Computed values

Formula  Space group  System  Functional  Remark  Result
GaAl4N2As3  R3m  (11-20) surface, 5.5 Å film  r2SCAN  -  mean distance to the nearest neighbour 2.132 Å; distance between the film's outermost nuclei 4.642 Å; shortest distance between two atoms 1.804 Å
In2Mg3O8Sn  Cm, No. 8  neutral Mg vacancy (V_{Mg}) (site 1 of 3), 28-atom cell, from the pure elements  r2SCAN  -  formation energy 8.97 eV
BiSb2ScSe6  Cm, No. 8  -  LDA  -  mean electron effective mass 0.31 m_e
GeS2Sc3  P-3m1, No. 164  (11-20) surface, 3.7 Å film  PBEsol  -  surface energy 1.22 J/m2
CuAu-I-type MnNi  -  -  PBEsol+DMFT  -  largest lasting moment of a d shell in the paramagnet 3.531 μB; largest instantaneous moment of a d shell 3.683 μB
Ir5Rh3  P4/mmm  -  r2SCAN  -  density of states within about 0.4 eV of the Fermi level 1.059 states/eV per atom
Al2In2N7Sc3  R-3m, No. 166  -  MACE-MPA-0 (machine-learned potential)  -  bulk modulus 203 GPa
AuBi4Pd2  R-3m, No. 166  (10-11) surface, 7.8 Å film  LDA  -  work function 4.26 eV
IrRh2Ti3  P4/mmm, No. 123  -  MACE-MPA-0 (machine-learned potential)  -  shear modulus (Hill average) 54.87 GPa; Young's modulus (Hill average) 150.5 GPa; elastic constant C11 286.2 GPa; elastic constant C12 122.8 GPa; elastic constant C13 163.8 GPa; elastic constant C33 285.5 GPa
caesium tribromide  R-3m, No. 166  (11-20) surface, 6.4 Å film  HISS+SOC  doubtful: it includes the strain energy of another functional's geometry  surface energy 0.05 J/m2
MgO4Ru  P2/c, No. 13  (001) surface, 12.6 Å film  BEEF-vdW  -  work function 6.04 eV
AuAsTe  C2/m  -  HSE06  -  density of states within about 0.2 eV of the Fermi level 0.246 states/eV per atom